Computed values

Task: estimate the RPBE ΔSCF on r2SCAN+rVV10 geometries result for a surface Ru atom (bonded to 6 Al and 4 Ru, and to Cl and W of the adsorbate; 0.2 Å above the adsorbate-free surface's top heavy atom; one of 2 alike) beside reacted WOCl4 (split into Cl3OW (on Al and Ru) and Cl (on Al and Ru)) on bare RuAl(110) surface (coverage 1.00 per nm²) (remark: its lab check passed, but had no case like this; other products may be lower).
Answer: Ru 3d5/2 CLS relative to the substrate component 0.48 eV